Calculated properties

r2SCAN-D4//ωB97X-D3(BJ) gives the gas-phase dissociative ionization e⁻ + PH2Et → PH2 + C2H5⁺ + 2 e⁻ (remark: not checked against measurements) a thermochemical threshold at 0 K of 10.93 eV.

PBE0-D3(BJ)//ωB97X-D3(BJ) predicts that the gas-phase dissociative electron attachment e⁻ + COF2 → FCO⁻ (much stretched) + F (remark: not checked against measurements) has a thermochemical threshold at 0 K of 3.10 eV.

ωB97M-V//ωB97X-D3(BJ) gives the gas-phase dissociative electron attachment e⁻ + P(OMe)3 → P(OMe)2 + OCH3⁻ (remark: not checked against measurements) a thermochemical threshold at 0 K of 2.48 eV.

ωB97M-V//ωB97X-D3(BJ) gives the gas-phase DEA channel Si(CF₃)F₂ + e⁻ → SiF₂ + CF₃⁻ (remark: not checked against measurements) a thermochemical threshold at 0 K of -0.54 eV.